Relaxed structures from a DFT study of these cases:
- HfCl4 adsorbed on a full inhibitor layer of butylphosphonic acid (bound by BuPO3H2 → PC4H10O3* + ½ H2; 4.8 per nm²) on bare Pt(111)
- the reaction [C4H9O3P]H* + HfCl4 → [C4H9O3P]HfCl3* + HCl at a full inhibitor layer of butylphosphonic acid (bound by BuPO3H2 → PC4H10O3* + ½ H2; 4.8 per nm²) on bare Pt(111)
- the reaction HfCl4 → HfCl3* + Cl* at a full inhibitor layer of butylphosphonic acid (bound by BuPO3H2 → PC4H10O3* + ½ H2; 4.8 per nm²) on bare Pt(111)
- HfCl4 adsorbed on a full inhibitor layer of butylphosphonic acid (bound by BuPO3H2 → PC4H10O3* + ½ H2; 4.8 per nm²), less one molecule per cell, on bare Pt(111)
- the reaction HfCl4 → HfCl3* + Cl* at a full inhibitor layer of butylphosphonic acid (bound by BuPO3H2 → PC4H10O3* + ½ H2; 4.8 per nm²), less one molecule per cell, on bare Pt(111)

They can include metastable forms and reference structures, such as a clean host or a free molecule. Learned potentials proposed many of the starting structures, and made any amorphous part.

A slab (C32Cl4H80HfO24P8Pt100), relaxed in r2SCAN+rVV10 with the first 50 atoms held:
249
Lattice="13.878 0 0 -6.939 12.0187 0 0 0 32.5" pbc="T T F"
Pt 0 1.602 6
Pt 2.776 1.602 6
Pt 5.551 1.602 6
Pt 8.327 1.602 6
Pt 11.102 1.602 6
Pt -1.388 4.006 6
Pt 1.388 4.006 6
Pt 4.163 4.006 6
Pt 6.939 4.006 6
Pt 9.715 4.006 6
Pt -2.776 6.41 6
Pt 0 6.41 6
Pt 2.776 6.41 6
Pt 5.551 6.41 6
Pt 8.327 6.41 6
Pt -4.163 8.814 6
Pt -1.388 8.814 6
Pt 1.388 8.814 6
Pt 4.163 8.814 6
Pt 6.939 8.814 6
Pt -5.551 11.217 6
Pt -2.776 11.217 6
Pt 0 11.217 6
Pt 2.776 11.217 6
Pt 5.551 11.217 6
Pt 1.388 0.801 8.266
Pt 4.163 0.801 8.266
Pt 6.939 0.801 8.266
Pt 9.715 0.801 8.266
Pt 12.49 0.801 8.266
Pt 0 3.205 8.266
Pt 2.776 3.205 8.266
Pt 5.551 3.205 8.266
Pt 8.327 3.205 8.266
Pt 11.102 3.205 8.266
Pt -1.388 5.609 8.266
Pt 1.388 5.609 8.266
Pt 4.163 5.609 8.266
Pt 6.939 5.609 8.266
Pt 9.715 5.609 8.266
Pt -2.776 8.012 8.266
Pt 0 8.012 8.266
Pt 2.776 8.012 8.266
Pt 5.551 8.012 8.266
Pt 8.327 8.012 8.266
Pt -4.163 10.416 8.266
Pt -1.388 10.416 8.266
Pt 1.388 10.416 8.266
Pt 4.163 10.416 8.266
Pt 6.939 10.416 8.266
Pt 0.019 0.028 10.513
Pt 2.795 0.005 10.535
Pt 8.325 0.018 10.519
Pt 11.111 0.001 10.487
Pt -1.37 2.403 10.543
Pt 4.157 2.41 10.52
Pt 6.953 2.394 10.52
Pt 9.706 2.397 10.529
Pt -2.756 4.815 10.523
Pt 0.029 4.798 10.539
Pt 5.533 4.795 10.51
Pt 8.334 4.819 10.487
Pt -4.134 7.207 10.534
Pt -1.393 7.198 10.525
Pt 1.389 7.219 10.524
Pt 4.16 7.2 10.485
Pt 6.952 7.229 10.521
Pt -2.771 9.628 10.524
Pt 0.018 9.599 10.53
Pt 2.767 9.611 10.514
Pt 5.577 9.609 10.518
Pt 8.326 9.613 10.516
Pt -1.399 12.001 10.513
Pt 1.372 2.422 10.592
Pt 2.777 4.77 10.583
Pt 5.553 1.589 12.74
Pt 6.974 4.02 12.742
Pt 4.171 8.807 12.74
Pt 0.012 11.214 12.749
Pt 5.533 11.213 12.748
Pt 2.764 1.625 12.779
Pt 11.092 1.607 12.779
Pt -1.404 4.004 12.787
Pt 9.728 4.002 12.764
Pt -0.005 6.425 12.767
Pt 2.798 6.408 12.751
Pt 5.565 6.416 12.751
Pt 8.322 6.408 12.771
Pt -4.162 8.817 12.767
Pt -1.385 8.811 12.772
Pt -5.547 11.214 12.752
Pt 2.792 11.224 12.755
Pt -0.018 1.567 12.986
Pt 8.316 1.601 12.974
Pt 4.226 3.991 12.974
Pt 1.355 4.051 13.03
Pt -2.798 6.415 12.978
Pt 1.401 8.826 12.969
Pt 6.935 8.822 12.958
Pt -2.773 11.211 12.975
C -0.019 1.209 15.019
C 8.169 1.545 15.036
C 4.61 3.852 15.008
C -2.752 6.409 15.041
C 1.696 8.946 15.013
C 7.026 8.9 15.015
C -2.577 11.184 15.03
H 5.512 3.248 15.147
C 1.421 4.377 15.071
H 2.722 9.316 15.122
H 13.767 0.129 15.169
H 2.412 4.794 15.216
H 0.285 6.217 15.154
H 7.9 9.528 15.225
H 0.491 10.737 15.196
H -1.577 11.59 15.215
H 8.861 0.756 15.347
H 7.146 1.218 15.26
H 0.993 1.49 15.32
H -2.694 5.355 15.333
H -1.798 6.889 15.277
H 7.257 7.88 15.336
H -4.08 8.091 15.308
H -2.57 10.128 15.324
H 5.434 10.355 15.304
H 3.166 0.932 15.351
H -1.23 2.959 15.425
H 3.767 3.276 15.401
H 7.814 3.648 15.401
H 5.691 5.674 15.422
H 3.954 5.88 15.441
H 1.672 7.917 15.383
H 9.502 3.172 15.473
H 1.4 3.38 15.515
C 8.486 2.847 15.738
C 4.754 5.182 15.723
C 0.428 5.296 15.748
H 9.073 6.536 15.707
H 4.993 8.705 15.717
H 11.858 1.44 15.803
C -1.052 1.959 15.838
H -0.559 4.837 15.835
C -3.875 7.115 15.771
C 5.816 9.429 15.758
C 0.743 9.84 15.782
H -4.574 11.455 15.812
C -3.604 11.968 15.815
H -0.208 9.325 15.967
H 2.223 10.963 16.86
H 1.885 6.264 16.991
C 0.97 5.678 17.131
C 1.401 10.279 17.095
C 3.837 0.164 17.246
H 4.745 0.777 17.201
H 0.429 2.591 17.246
C 4.736 4.975 17.237
C -3.452 7.344 17.224
H -2.507 7.893 17.217
C 6.225 9.709 17.206
H 6.991 10.494 17.207
C -0.537 2.081 17.273
C 8.394 2.7 17.262
H 3.889 4.34 17.515
H 9.847 4.265 17.515
H 5.63 4.416 17.535
H -0.332 7.393 17.479
H -4.698 9.081 17.542
H 2.377 1.72 17.649
H 9.01 1.849 17.576
H 7.366 2.472 17.568
H 5.319 7.041 17.57
H 6.705 8.818 17.625
H 1.851 9.407 17.573
H 0.027 11.873 17.587
H -0.348 1.088 17.69
H 1.261 4.771 17.671
H -3.249 6.384 17.713
H 4.527 10.979 17.703
H -2.808 11.224 17.688
H -1.694 3.839 17.76
H 8.195 4.809 17.772
C 8.883 3.973 17.946
C 4.646 6.295 18.006
C -0.022 6.471 17.982
H 3.634 6.708 17.983
C 2.807 0.843 18.147
C -4.453 8.144 18.055
C 5.076 10.124 18.115
C 0.43 10.967 18.053
C -1.467 2.858 18.197
H -0.93 5.893 18.174
H 8.492 7.596 18.22
H 11.462 2.338 18.338
H 4.352 9.313 18.25
H -0.428 10.324 18.288
H 1.979 0.175 18.402
O 1.694 8.065 19.314
O 9.426 0.142 19.419
O 4.482 2.578 19.395
O -2.297 8.876 19.515
P 0.633 6.955 19.584
P 1.144 11.496 19.626
O 6.605 11.797 19.609
P 3.541 1.459 19.669
O 0.736 3.442 19.687
P 9.151 3.894 19.728
O 6.667 6.005 19.726
P 5.179 6.077 19.706
P -3.755 8.582 19.665
P 5.671 10.643 19.731
P -0.75 3.154 19.835
H 9.573 1.665 19.876
H 1.555 8.914 19.853
H 4.474 3.958 19.987
O 9.907 2.591 20.088
H 1.108 4.824 20.051
O 10.06 5.048 20.093
H -1.237 8.086 20.12
O 7.119 0.565 20.207
O 1.408 5.798 20.217
O -4.466 9.914 20.158
H 3.685 11.392 20.25
O 4.363 0.253 20.3
H 7.272 4.739 20.267
H 6.186 0.325 20.385
H 13.169 1.047 20.367
H 1.733 2.411 20.381
H -2.379 4.606 20.384
O 4.4 4.916 20.356
O 6.486 9.449 20.375
H -5.402 9.808 20.418
O 7.79 3.878 20.453
O -1.385 4.415 20.463
H 9.82 6.533 20.481
O 4.742 7.378 20.509
O -0.479 7.475 20.499
H 5.942 8.661 20.603
O 1.234 10.266 20.555
O 4.427 10.838 20.642
H -3.092 11.491 20.567
O 2.406 1.731 20.693
O -1.019 1.939 20.747
O -4.155 7.515 20.71
H 3.872 7.411 20.961
Cl 2.404 8.133 22.445
Cl -1.202 10.294 22.462
Hf 1.124 10.127 22.784
Cl 9.187 0.139 22.869
Cl 0.986 9.765 25.077

A slab (C32Cl3H79HfO24P8Pt100), relaxed in r2SCAN+rVV10 with the first 50 atoms held:
247
Lattice="13.878 0 0 -6.939 12.0187 0 0 0 32.5" pbc="T T F"
Pt 0 1.602 6
Pt 2.776 1.602 6
Pt 5.551 1.602 6
Pt 8.327 1.602 6
Pt 11.102 1.602 6
Pt -1.388 4.006 6
Pt 1.388 4.006 6
Pt 4.163 4.006 6
Pt 6.939 4.006 6
Pt 9.715 4.006 6
Pt -2.776 6.41 6
Pt 0 6.41 6
Pt 2.776 6.41 6
Pt 5.551 6.41 6
Pt 8.327 6.41 6
Pt -4.163 8.814 6
Pt -1.388 8.814 6
Pt 1.388 8.814 6
Pt 4.163 8.814 6
Pt 6.939 8.814 6
Pt -5.551 11.217 6
Pt -2.776 11.217 6
Pt 0 11.217 6
Pt 2.776 11.217 6
Pt 5.551 11.217 6
Pt 1.388 0.801 8.266
Pt 4.163 0.801 8.266
Pt 6.939 0.801 8.266
Pt 9.715 0.801 8.266
Pt 12.49 0.801 8.266
Pt 0 3.205 8.266
Pt 2.776 3.205 8.266
Pt 5.551 3.205 8.266
Pt 8.327 3.205 8.266
Pt 11.102 3.205 8.266
Pt -1.388 5.609 8.266
Pt 1.388 5.609 8.266
Pt 4.163 5.609 8.266
Pt 6.939 5.609 8.266
Pt 9.715 5.609 8.266
Pt -2.776 8.012 8.266
Pt 0 8.012 8.266
Pt 2.776 8.012 8.266
Pt 5.551 8.012 8.266
Pt 8.327 8.012 8.266
Pt -4.163 10.416 8.266
Pt -1.388 10.416 8.266
Pt 1.388 10.416 8.266
Pt 4.163 10.416 8.266
Pt 6.939 10.416 8.266
Pt 0.018 0.034 10.519
Pt 2.79 0.011 10.536
Pt 8.326 0.011 10.517
Pt -1.361 2.404 10.54
Pt 4.158 2.405 10.524
Pt 6.959 2.389 10.529
Pt 9.712 2.393 10.507
Pt -2.755 4.812 10.514
Pt 0.028 4.797 10.547
Pt 5.53 4.791 10.511
Pt 8.326 4.82 10.483
Pt -4.144 7.213 10.524
Pt -1.404 7.197 10.53
Pt 1.376 7.211 10.52
Pt 4.154 7.197 10.485
Pt 6.943 7.238 10.522
Pt -2.779 9.635 10.527
Pt 0.012 9.598 10.529
Pt 2.765 9.601 10.51
Pt 5.578 9.608 10.525
Pt 8.32 9.62 10.523
Pt -1.398 12.004 10.515
Pt 4.174 12.01 10.482
Pt 1.371 2.427 10.608
Pt 2.768 4.764 10.578
Pt 11.104 1.599 12.745
Pt 6.964 4.012 12.749
Pt 9.716 3.991 12.736
Pt 2.784 6.398 12.742
Pt 5.558 6.414 12.75
Pt 4.171 8.802 12.744
Pt 2.791 11.204 12.748
Pt 2.752 1.636 12.789
Pt 5.561 1.598 12.752
Pt -1.413 4.004 12.792
Pt -0.029 6.419 12.78
Pt 8.304 6.412 12.757
Pt -4.17 8.823 12.769
Pt -1.396 8.81 12.769
Pt -5.552 11.221 12.758
Pt 0.014 11.213 12.754
Pt 5.538 11.208 12.753
Pt 1.397 8.8 12.941
Pt -0.023 1.571 13.019
Pt 8.334 1.589 12.961
Pt 4.199 3.995 12.958
Pt -2.809 6.406 12.958
Pt 6.933 8.824 13.004
Pt -2.768 11.227 12.966
Pt 1.327 4.064 13.095
C 8.644 1.553 15.002
C 4.487 3.885 15.002
C -3.13 6.244 14.992
C 1.63 8.83 14.992
C -2.572 11.331 15.019
C -0.054 1.245 15.06
H 9.669 1.916 15.129
C 1.38 4.474 15.134
H 9.847 5.631 15.105
H -3.95 8.242 15.139
C 7.035 8.939 15.067
H 0.096 0.172 15.216
H 5.345 3.239 15.175
H 2.277 5.084 15.231
H 2.617 9.275 15.164
H 0.33 10.544 15.178
H -1.643 11.888 15.184
H 8.622 0.499 15.301
H 2.945 0.916 15.274
H 4.016 5.993 15.275
H -0.046 6.094 15.283
H 1.664 7.787 15.323
H 7.913 9.565 15.26
H 5.475 10.429 15.291
H 0.849 1.754 15.401
H 12.26 2.699 15.429
H 3.601 3.363 15.369
H 7.504 3.357 15.377
H -2.284 5.677 15.382
H 7.257 7.923 15.411
H -2.42 10.302 15.359
H 5.697 5.587 15.549
H 1.572 3.503 15.601
H 11.774 1.038 15.71
C 4.672 5.219 15.699
C -3.303 7.558 15.715
H 4.982 8.798 15.717
C 0.562 9.614 15.72
H -4.607 11.354 15.736
C 12.611 1.739 15.827
C 7.7 2.383 15.846
C 0.246 5.187 15.841
H -2.339 8.071 15.816
H -0.375 9.045 15.751
C 5.819 9.505 15.78
C -3.712 11.989 15.76
H -0.646 4.555 15.89
H 6.732 1.877 15.951
H 8.97 6.823 16.936
H 1.912 10.623 17.043
H 9.235 3.233 17.067
C -3.944 7.32 17.078
C 1.03 9.979 17.126
C 3.635 0.268 17.206
H 4.422 1.032 17.195
C 8.348 2.607 17.213
C 4.364 5.076 17.186
H 1.548 6.258 17.188
C 6.142 9.811 17.25
C -0.901 1.926 17.305
H 3.374 4.628 17.306
C 0.675 5.601 17.263
H -4.834 9.286 17.333
H 6.94 10.56 17.298
H -0.399 11.59 17.338
H -0.025 2.581 17.355
H -0.782 7.194 17.438
H 1.895 1.516 17.534
H 8.7 1.646 17.599
H 11.51 3.471 17.644
H 5.055 4.364 17.641
H 3.562 7.046 17.602
H 4.557 11.276 17.576
H 13.292 0.972 17.744
H -3.341 6.623 17.669
H 5.326 6.952 17.723
H 6.531 8.917 17.746
H 1.334 9.08 17.67
H -2.872 11.392 17.661
H 0.99 4.72 17.832
H 7.08 4.233 17.869
C 4.396 6.411 17.926
C -4.157 8.61 17.863
H 4.081 9.623 17.925
C -0.053 10.72 17.909
C -0.439 6.327 18.016
H -3.207 9.137 18.009
C 4.917 10.331 18.002
C 2.465 0.744 18.062
C 11.867 2.559 18.138
H -1.312 5.677 18.147
H -0.922 10.077 18.089
H 10.998 1.903 18.241
C 7.437 3.267 18.243
H -5.161 11.943 18.297
H 6.565 2.653 18.486
O 7.84 7.348 19.137
O 3.877 2.667 19.307
O 1.866 12.016 19.29
O 9.365 4.703 19.434
P 9.088 8.252 19.506
P 0.521 11.344 19.491
P 3.006 1.494 19.599
O 1.146 7.913 19.629
P 4.318 6.165 19.712
P -0.058 6.976 19.663
P -1.48 3.058 19.801
O 0.006 3.385 19.774
P 8.325 3.666 19.756
H 3.588 4.058 19.754
H 7.25 6.999 19.836
P 5.152 10.599 19.76
H 10.553 4.473 19.901
H 3.011 11.476 19.873
O 6.504 0.454 19.981
H 8.829 1.508 19.979
O 3.322 5.019 19.999
H 2.63 7.574 20.119
O -1.266 7.834 20.084
O -5.358 9.577 20.078
O 6.395 11.401 20.103
H 5.563 0.276 20.213
H 1.081 2.426 20.222
O -2.282 4.275 20.233
H -2.275 7.597 20.205
H 0.783 9.275 20.205
O 9.047 2.407 20.323
H 0.163 4.872 20.33
O 5.695 6.042 20.266
O 3.618 7.45 20.325
O -3.739 7.593 20.327
O 3.839 0.367 20.355
O 3.845 11.071 20.376
O 1.774 1.725 20.508
O 5.537 9.221 20.455
O 0.542 10.215 20.535
O 0.247 5.822 20.641
H 4.798 8.568 20.62
H 6.675 4.819 20.662
H 12.68 1.111 20.772
O 12.087 1.884 20.793
O 7.294 4.06 20.847
H -3.575 11.941 21.106
Hf 7.416 10.163 21.707
Cl 7.423 8.042 22.651
Cl -4.572 11.201 22.698
Cl 5.837 11.207 23.124

A slab (C28Cl4H70HfO21P7Pt100), relaxed in r2SCAN+rVV10 with the first 50 atoms held:
231
Lattice="13.878 0 0 -6.939 12.0187 0 0 0 30" pbc="T T F"
Pt 0 1.602 6
Pt 2.776 1.602 6
Pt 5.551 1.602 6
Pt 8.327 1.602 6
Pt 11.102 1.602 6
Pt -1.388 4.006 6
Pt 1.388 4.006 6
Pt 4.163 4.006 6
Pt 6.939 4.006 6
Pt 9.715 4.006 6
Pt -2.776 6.41 6
Pt 0 6.41 6
Pt 2.776 6.41 6
Pt 5.551 6.41 6
Pt 8.327 6.41 6
Pt -4.163 8.814 6
Pt -1.388 8.814 6
Pt 1.388 8.814 6
Pt 4.163 8.814 6
Pt 6.939 8.814 6
Pt -5.551 11.217 6
Pt -2.776 11.217 6
Pt 0 11.217 6
Pt 2.776 11.217 6
Pt 5.551 11.217 6
Pt 1.388 0.801 8.266
Pt 4.163 0.801 8.266
Pt 6.939 0.801 8.266
Pt 9.715 0.801 8.266
Pt 12.49 0.801 8.266
Pt 0 3.205 8.266
Pt 2.776 3.205 8.266
Pt 5.551 3.205 8.266
Pt 8.327 3.205 8.266
Pt 11.102 3.205 8.266
Pt -1.388 5.609 8.266
Pt 1.388 5.609 8.266
Pt 4.163 5.609 8.266
Pt 6.939 5.609 8.266
Pt 9.715 5.609 8.266
Pt -2.776 8.012 8.266
Pt 0 8.012 8.266
Pt 2.776 8.012 8.266
Pt 5.551 8.012 8.266
Pt 8.327 8.012 8.266
Pt -4.163 10.416 8.266
Pt -1.388 10.416 8.266
Pt 1.388 10.416 8.266
Pt 4.163 10.416 8.266
Pt 6.939 10.416 8.266
Pt 0.012 0.02 10.525
Pt 8.322 0.021 10.526
Pt 11.106 0.001 10.488
Pt -1.373 2.406 10.529
Pt 1.382 2.394 10.523
Pt 4.174 2.41 10.519
Pt 6.962 2.392 10.544
Pt 9.709 2.405 10.525
Pt -2.773 4.826 10.528
Pt 0.005 4.813 10.495
Pt 2.793 4.795 10.525
Pt 5.547 4.789 10.526
Pt 8.326 4.814 10.499
Pt -4.137 7.208 10.545
Pt -1.401 7.212 10.534
Pt 1.385 7.223 10.521
Pt 4.168 7.207 10.491
Pt 6.955 7.225 10.523
Pt -2.769 9.635 10.535
Pt 0.014 9.609 10.532
Pt 2.762 9.613 10.513
Pt 5.574 9.612 10.522
Pt 8.328 9.609 10.522
Pt -4.141 12.008 10.534
Pt -1.397 12.009 10.528
Pt 4.16 8.809 12.742
Pt 2.776 1.615 12.755
Pt 5.564 1.609 12.774
Pt 11.105 1.615 12.76
Pt -1.391 4.019 12.775
Pt 1.384 4.025 12.765
Pt 6.953 4.018 12.784
Pt 9.729 4.013 12.777
Pt 0.013 6.407 12.777
Pt 2.78 6.411 12.767
Pt 5.557 6.41 12.758
Pt 8.328 6.4 12.782
Pt -4.158 8.819 12.777
Pt -1.387 8.815 12.777
Pt -5.557 11.224 12.765
Pt 0.011 11.223 12.767
Pt 2.79 11.218 12.756
Pt 5.541 11.229 12.76
Pt 6.938 8.816 12.943
Pt -0.006 1.616 12.964
Pt 8.329 1.612 12.988
Pt 4.167 4.004 12.955
Pt -2.768 6.415 13.004
Pt 1.389 8.808 12.953
Pt -2.78 11.233 12.999
C 8.623 1.549 15.029
C 0.101 1.628 15.021
C 4.118 3.895 15.013
C 1.537 8.804 15.014
C 6.961 8.852 15
H 9.705 1.688 15.141
C -2.632 6.407 15.07
C -2.657 11.319 15.058
H 1.085 2.056 15.236
H 2.541 9.194 15.216
H 5.36 10.3 15.214
H 0.401 10.626 15.217
H 8.391 0.525 15.338
H 0.114 0.572 15.314
H 2.99 1.013 15.334
H 4.724 3.019 15.271
H 3.075 3.694 15.278
H -1.633 6.796 15.298
H 1.495 7.758 15.332
H 7.185 7.828 15.318
H -3.825 8.195 15.279
H 7.815 9.488 15.259
H -1.693 11.801 15.256
H -1.073 3.408 15.417
H 7.84 3.544 15.415
H -2.666 5.354 15.368
H 5.613 5.418 15.397
H -2.589 10.278 15.392
H 3.938 5.975 15.527
H 4.881 8.635 15.536
H -0.494 9.175 15.643
H 11.943 1.893 15.707
C 4.607 5.131 15.735
H 9.198 6.709 15.664
C 5.698 9.357 15.667
C 0.494 9.646 15.712
H -4.709 11.495 15.718
C 3.173 0.032 15.791
C -0.959 2.383 15.798
C -3.71 7.213 15.766
C 7.89 2.558 15.896
H 6.854 2.239 16.067
H 9.614 3.161 17.016
C 5.971 9.595 17.149
C 8.655 2.672 17.221
C 4.616 4.849 17.237
C -3.375 7.44 17.244
C 0.886 9.864 17.175
H 1.92 10.22 17.212
H 6.735 10.377 17.241
C 3.582 0.219 17.257
H 4.421 0.925 17.295
C -0.501 2.432 17.26
H 0.426 3.012 17.299
H -2.412 7.955 17.322
H -4.697 9.164 17.332
H -0.063 11.805 17.263
Cl 1.349 5.865 17.408
H 5.365 4.088 17.469
H 3.642 4.436 17.512
H 4.223 10.848 17.482
H -0.277 1.413 17.591
H 8.896 1.663 17.576
H 6.399 8.689 17.588
H -2.974 11.287 17.635
H 0.862 8.907 17.701
H 1.99 1.605 17.8
H -3.259 6.484 17.764
H 4.132 6.876 17.801
H -1.794 4.063 17.905
H 5.869 6.505 17.905
C -4.469 8.269 17.926
C 4.733 9.997 17.948
C -0.015 10.886 17.861
H 7.654 4.437 18.014
H 8.482 7.692 18.005
H 4.008 9.182 18.025
H -1.036 10.506 17.958
C 4.862 6.106 18.072
C 2.462 0.698 18.188
C -1.509 3.052 18.219
H 11.454 2.46 18.298
C 7.912 3.419 18.324
H -5.26 11.96 18.305
H 6.979 2.911 18.585
O 6.151 11.707 19.424
O -2.821 9.725 19.492
P 0.511 11.418 19.494
O 1.975 11.763 19.501
O 3.915 2.438 19.646
P -4.08 8.868 19.564
P 5.238 10.537 19.578
O 9.933 4.634 19.723
Cl -0.995 6.914 19.673
P 3.134 1.088 19.811
P 8.886 3.558 19.838
O 0.492 3.989 19.787
P 4.668 5.719 19.815
O 6.647 0.684 19.856
P -0.837 3.231 19.87
Hf 1.215 5.88 19.907
Cl 2.155 8.224 19.913
H -2.842 10.72 19.878
H 13.151 0.92 20.03
H 9.213 1.345 19.962
H 3.518 3.272 19.961
O 3.208 5.227 19.972
H 5.687 0.519 20.092
O 9.669 2.217 20.061
O -5.204 9.793 20.084
H 3.181 11.102 20.144
O 4.153 0.049 20.215
O 6.102 9.357 20.216
H 7.729 9.504 20.186
O 5.707 4.785 20.283
H 11.137 4.266 20.35
H -3.234 7.056 20.429
H 5.638 8.496 20.411
O -0.433 1.842 20.456
H 0.51 9.505 20.519
O 4.038 10.709 20.529
O 4.77 7.106 20.633
O -3.976 7.68 20.559
O 0.059 10.371 20.566
H 1.123 1.54 20.703
H 3.878 7.529 20.7
O -1.836 3.92 20.79
H 7.03 4.165 20.813
O 2.049 1.22 20.9
O 7.907 3.724 21.027
Cl 1.133 5.878 22.269
